DFT results

Calculations on C8H14N4OS in P-1 with r²SCAN+rVV10 yield an average volume of carbon atoms by Bader partitioning of 8.2 Å3, an average volume of hydrogen atoms by Bader partitioning of 6.0 Å3, an average volume of oxygen atoms by Bader partitioning of 16.6 Å3, an average volume of nitrogen atoms by Bader partitioning of 13.4 Å3 and an average volume of sulfur atoms by Bader partitioning of 23.8 Å3.
Calculations on CoNi5Ga2 in Pbam with r2SCAN yield a saturation magnetic polarisation Js of 0.40 T and an electron spin polarisation at εF of -65 %.
With r2SCAN, we obtain for Y2Cu2In3 in C2/m a second-order elastic constant C11 of 123 GPa, a second-order elastic constant C12 of 56.2 GPa, a second-order elastic constant C13 of 51.1 GPa, a second-order elastic constant C22 of 122 GPa, a second-order elastic constant C23 of 65.8 GPa and a second-order elastic constant C33 of 124 GPa.
With r2SCAN, we obtain for Ti2Ni4Al3 in P-3m1 a closest Ni–Ni contact distance of 2.40 angstrom, a first-neighbor distance r(Ti–Ni) of 2.44 angstrom and a first-neighbor distance r(Ni–Al) of 2.46 angstrom.
With r2SCAN, we obtain for Zr4BS3 in Cmmm a second-order elastic constant C11 of 219 GPa, a second-order elastic constant C12 of 53.5 GPa, a second-order elastic constant C13 of 121 GPa, a second-order elastic constant C22 of 264 GPa, a second-order elastic constant C23 of 53.3 GPa and a second-order elastic constant C33 of 237 GPa.
With HSE06, we obtain for Na2Ag2CaCl6 in C2/m a calculated VBM–CBM gap of 4.6 eV.
Calculations on Ca3PdGa3Sn2 in P-62m with r2SCAN yield an absorptive part of the interband relative permittivity at 0.5 eV of 16, an absorptive part of the interband relative permittivity at 0.75 eV of 17, an absorptive part of the interband relative permittivity at 1 eV of 31, an absorptive part of the interband relative permittivity at 1.25 eV of 45, an absorptive part of the interband relative permittivity at 1.5 eV of 31 and an absorptive part of the interband relative permittivity at 2 eV of 25.
Calculations on LaCoCuGe2 in I-4m2 with r2SCAN yield an average net Bader charge per La atom of 1.51 e, an average net Bader charge per Co atom of -0.07 e, an average net Bader charge per Cu atom of -0.19 e and an average net Bader charge per Ge atom of -0.62 e.